DFT results

Within the Wannier-Mott model (on r2SCAN's masses and permittivity), AlGaSeS<sub>2</sub> [Imm2] is found to have a radius of the exciton by the Wannier-Mott model of 10.4 Å and a binding energy of the exciton by the Wannier-Mott model of 0.142 eV. Within the Wannier-Mott model (on r2SCAN's masses and permittivity), ordered TlI<sub>0.5</sub>Br<sub>0.5</sub> [Fm-3m] is found to have a radius of the exciton by the Wannier-Mott model of 25.9 Å and a binding energy of the exciton by the Wannier-Mott model of 0.045 eV. InAlS3 [Cc] was studied in the Wannier-Mott model (on r2SCAN's masses and permittivity), where its radius of the exciton by the Wannier-Mott model equals 5.9 Å and its binding energy of the exciton by the Wannier-Mott model equals 0.230 eV. Within the Wannier-Mott model (on r2SCAN's masses and permittivity), NaSnP [P63mc] is found to have a radius of the exciton by the Wannier-Mott model of 45.7 Å and a binding energy of the exciton by the Wannier-Mott model of 0.018 eV. Sn<sub>2</sub>SeCl<sub>2</sub> [P-3m1] was studied in the Wannier-Mott model (on r2SCAN's masses and permittivity), where its radius of the exciton by the Wannier-Mott model equals 16.4 Å and its binding energy of the exciton by the Wannier-Mott model equals 0.058 eV. Within the Wannier-Mott model (on r2SCAN's masses and permittivity), Sr<sub>2</sub>KSbS<sub>4</sub> [Cm] is found to have a radius of the exciton by the Wannier-Mott model of 11.5 Å and a binding energy of the exciton by the Wannier-Mott model of 0.131 eV. Ag<sub>2</sub>GeS<sub>3</sub> [Cmc2<sub>1</sub>] was studied in the Wannier-Mott model (on r2SCAN's masses and permittivity), where its radius of the exciton by the Wannier-Mott model equals 28.1 Å and its binding energy of the exciton by the Wannier-Mott model equals 0.037 eV. Within the Wannier-Mott model (on r2SCAN's masses and permittivity), Ga<sub>8</sub>P<sub>6</sub>Se<sub>2</sub>S [C222<sub>1</sub>] is found to have a radius of the exciton by the Wannier-Mott model of 37.3 Å and a binding energy of the exciton by the Wannier-Mott model of 0.023 eV. InKS<sub>2</sub> [R-3m] was studied in the Wannier-Mott model (on r2SCAN's masses and permittivity), where its radius of the exciton by the Wannier-Mott model equals 6.2 Å and its binding energy of the exciton by the Wannier-Mott model equals 0.231 eV. ZnCd<sub>2</sub>S<sub>3</sub> [Cmc2<sub>1</sub>] was studied in the Wannier-Mott model (on r2SCAN's masses and permittivity), where its radius of the exciton by the Wannier-Mott model equals 23.4 Å and its binding energy of the exciton by the Wannier-Mott model equals 0.057 eV. Within the Wannier-Mott model (on r2SCAN's masses and permittivity), K2Te3 [Immm] is found to have a radius of the exciton by the Wannier-Mott model of 15.4 Å and a binding energy of the exciton by the Wannier-Mott model of 0.057 eV. Within the Wannier-Mott model (on r2SCAN's masses and permittivity), CdLi<sub>4</sub>As<sub>2</sub> [R3m] is found to have a radius of the exciton by the Wannier-Mott model of 62.1 Å and a binding energy of the exciton by the Wannier-Mott model of 0.012 eV. Within the Wannier-Mott model (on r2SCAN's masses and permittivity), SnThI<sub>6</sub> [P-31c] is found to have a radius of the exciton by the Wannier-Mott model of 9.0 Å and a binding energy of the exciton by the Wannier-Mott model of 0.142 eV. Within the Wannier-Mott model (on r2SCAN's masses and permittivity), AlGaCu<sub>2</sub>Te<sub>4</sub> [I-42m] is found to have a radius of the exciton by the Wannier-Mott model of 76.0 Å and a binding energy of the exciton by the Wannier-Mott model of 0.009 eV. Within the Wannier-Mott model (on r2SCAN's masses and permittivity), SnBaLi<sub>2</sub>Se<sub>4</sub> [I-42m] is found to have a radius of the exciton by the Wannier-Mott model of 9.7 Å and a binding energy of the exciton by the Wannier-Mott model of 0.139 eV. Within the Wannier-Mott model (on r2SCAN's masses and permittivity), Ba<sub>3</sub>BO<sub>3</sub>P [P6<sub>3</sub>/mmc] is found to have a radius of the exciton by the Wannier-Mott model of 5.1 Å and a binding energy of the exciton by the Wannier-Mott model of 0.299 eV. Within the Wannier-Mott model (on r2SCAN's masses and permittivity), TaHSe2 [R3m] is found to have a radius of the exciton by the Wannier-Mott model of 7.2 Å and a binding energy of the exciton by the Wannier-Mott model of 0.106 eV. Within the Wannier-Mott model (on r2SCAN's masses and permittivity), AlCd<sub>2</sub>CuTe<sub>4</sub> [I-42m] is found to have a radius of the exciton by the Wannier-Mott model of 46.1 Å and a binding energy of the exciton by the Wannier-Mott model of 0.019 eV. Within the Wannier-Mott model (on r2SCAN's masses and permittivity), Ag2Te [Pbcm] is found to have a radius of the exciton by the Wannier-Mott model of 22.7 Å and a binding energy of the exciton by the Wannier-Mott model of 0.037 eV. Within the Wannier-Mott model (on r2SCAN's masses and permittivity), Al<sub>2</sub>HgS<sub>4</sub> [Fd-3m] is found to have a radius of the exciton by the Wannier-Mott model of 34.1 Å and a binding energy of the exciton by the Wannier-Mott model of 0.031 eV. Within the Wannier-Mott model (on r2SCAN's masses and permittivity), Na2ZnSnS4 [I-4] is found to have a radius of the exciton by the Wannier-Mott model of 10.1 Å and a binding energy of the exciton by the Wannier-Mott model of 0.161 eV. chalcopyrite copper gallium telluride [I-42d] was studied in the Wannier-Mott model (on r2SCAN's masses and permittivity), where its radius of the exciton by the Wannier-Mott model equals 118.5 Å and its binding energy of the exciton by the Wannier-Mott model equals 0.005 eV. Within the Wannier-Mott model (on r2SCAN's masses and permittivity), zinc phosphorus trisulfide (Zn<sub>2</sub>P<sub>2</sub>S<sub>6</sub>) [C2/m] is found to have a radius of the exciton by the Wannier-Mott model of 8.8 Å and a binding energy of the exciton by the Wannier-Mott model of 0.136 eV. Within the Wannier-Mott model (on r2SCAN's masses and permittivity), MgCdS2 [P-4m2] is found to have a radius of the exciton by the Wannier-Mott model of 14.6 Å and a binding energy of the exciton by the Wannier-Mott model of 0.109 eV.